First-principles data

According to r2SCAN-D4//ωB97X-D3(BJ), the gas-phase ion-pair formation e⁻ + IrCp(CO)(OH2) → IrCp(OH2)⁻ (as loosely held pieces) + CO⁺ + e⁻ (remark: not checked against measurements) has a reaction threshold energy from thermochemistry at 0 K of 16.18 eV.